Computed values

With revPBE+D3(BJ), we obtain for Rb2AgInBr5Cl (I4mm) (remark: doubtful: the cell and its end members may not have kept one structure) an alloy formation enthalpy from the Fm-3m parent compounds Rb2AgInBr6 and Rb2AgInCl6 of 2.235 meV per atom.
Calculations on Rb2AgInBrCl5 (I4mm) with PET-MAD-S 1.6 (machine-learned potential) (remark: doubtful: the cell and its end members may not have kept one structure) yield an alloy formation enthalpy from the Fm-3m parent compounds Rb2AgInBr6 and Rb2AgInCl6 of 3.083 meV per atom.